Calculated properties

Calculations on PdRhLaSbAs (space group P4/nmm) with DFT (PBEsol) yield a bulk modulus B0 of 127 GPa.
Calculations on MnI4 (space group P-1) with rVV10 (remark: doubtful: the moment doesn't fit the electron count, so bands are partly filled on this k-mesh) yield a maximum spin magnetic moment on a single atom of 3.145 μB.
Calculations on RhLaPF(101) surface (space group P4/nmm) (10.7 Å thin film) with DFT (PBEsol) yield a computed VBM–CBM gap of 0.0 eV.
Calculations on CdPb4TeS4 (space group Immm) with hybrid DFT (HSE06) yield a V/N of 27 Å³/atom.
Calculations on a film, in (100) orientation, of GaZnCuIr (thickness ~10 Å, Ag replacing the outermost Cu atoms) with HSEsol yield an E_vac − EF of 4.5 eV.
Calculations on the neutral Ba self-interstitial (Ba_i) in IrBa2O6 (space group Fm-3m) (supercell of 72 atoms) with DFT (PBEsol) yield a D(E) averaged from about 0.4 eV below to about 0.4 eV above EF of 0.611 states/eV per atom.
With DFT (PBEsol), we obtain for Cu3PtFe (space group Cm) a D(E) averaged from about 0.4 eV below to about 0.4 eV above EF of 0.551 states/eV per atom, a DOS spin polarization near EF of -36.93 % and a maximum spin magnetic moment on a single atom of 2.678 μB.
With optPBE-vdW, we obtain for Co4MnY (space group F-43m) a D(E) averaged from about 0.4 eV below to about 0.4 eV above EF of 1.101 states/eV per atom, a DOS spin polarization near EF of -61.95 % and a maximum spin magnetic moment on a single atom of 3.651 μB.
Calculations on NiScP(010) surface (space group Pnma) (7.4 Å thin film) with PET-OMat-S (machine-learned potential) yield a surface energy γ of 1.8 J/m².
Calculations on AlGa2Ir3 (space group P4/mmm) with hybrid DFT (HSE06) (remark: doubtful: the average over energy may be far from the value at the Fermi level itself, and can even change the other way) yield a D(E) averaged from about 0.4 eV below to about 0.4 eV above EF of 0.259 states/eV per atom.
Calculations on a Na atom occupying a Ca lattice site (Na_Ca) (next to 4 Ca and 12 Pt) in InPt8Ca3 (space group Cm) (1 of 9 replaced) with optB88-vdW yield a D(E) averaged from about 0.4 eV below to about 0.4 eV above EF of 0.441 states/eV per atom.
Calculations on In substituting for Ge in GeO2 (space group Pnma) (1 in 8) with DFT (r2SCAN) yield a cell parameter a of 4.890 Å, a unit cell dimension b of 3.697 Å, a lattice parameter c of 8.259 Å, an average distance from the impurity site to the 5 nearest atoms of 2.089 Å and a volumetric strain based on volume per atom of 3.308 %.
With MACE-MPA-0 (machine-learned potential), we obtain for NiMoTiHf (space group F-43m) a bulk modulus B0 of 149 GPa.
With MS-B86bl, we obtain for Cd4TeSe2S (space group Pm) (remark: doubtful: it includes the strain energy of another functional's geometry) a mixing enthalpy with respect to P3m1 Cd2SeS and P3m1 Cd2TeSe of 3.899 meV atom⁻¹.
With vdW-DF, we obtain for an As atom occupying an O lattice site (As_O) (site 1 of 4) in ZnBa2O3 (space group C2/c) (1 of 12 replaced) (remark: doubtful) a cell spin magnetic moment of 0.500 μB and a maximum spin magnetic moment on a single atom of 0.291 μB.
Calculations on ZnRuBaP(100) surface (space group P4/nmm) (7.9 Å thin film) with r²SCAN+SOC yield an E_vac − EF of 2.8 eV.
With r²SCAN+rVV10, we obtain for Mo2Cu3O9 (space group P-1) (remark: doubtful) a computed max. energy gap near EF of 1.000 eV.
Calculations on an In atom occupying a Si lattice site (In_Si) in Au6LaSi2 (space group P4/mmm) (1 of 8 replaced) with DFT (r2SCAN) yield a cell parameter a of 4.492 Å, a lattice parameter c of 8.516 Å, an average distance from the impurity site to the 5 nearest atoms of 2.691 Å and a volumetric strain based on volume per atom of 2.286 %.
With r²SCAN+SOC, we obtain for the (010) surface of TiNb2Mo3 (space group Amm2) (11.4 Å film) a computed VBM–CBM gap of 0.0 eV.
With r²SCAN+D3(BJ), we obtain for a neutral vacant Cr site (Va_Cr) in CrI3 (space group P-31m) (supercell of 24 atoms) a cell spin magnetic moment of 12 μB and a maximum spin magnetic moment on a single atom of 3.149 μB.
Calculations on Sc substituting for Zr (7-fold site) in Zr5InPb3 (space group P63/mcm) (1 in 20) with SevenNet-0 (machine-learned potential) yield a substitution energy E_sub of -0.4 eV.
Calculations on the (11-20) surface of LuTlPo2 (space group R-3m) (4.4 Å film) with DFT (PBEsol) yield an E_vac − E_VBM of 5.2 eV.
Calculations on a Mg atom occupying a Zn lattice site (Mg_Zn) in ZnCo3C (space group R-3m) (1 of 7 replaced) with BEEF-vdW yield a D(E) averaged from about 0.4 eV below to about 0.4 eV above EF of 0.935 states/eV per atom, a DOS spin polarization near EF of -30.08 %, a cell spin magnetic moment of 7.753 μB and a maximum spin magnetic moment on a single atom of 0.431 μB.
Calculations on a neutral vacant Pt site (Va_Pt) in PtY2Si (space group Amm2) (supercell of 24 atoms) with DFT (r2SCAN) yield a D(E) averaged from about 0.4 eV below to about 0.4 eV above EF of 0.531 states/eV per atom.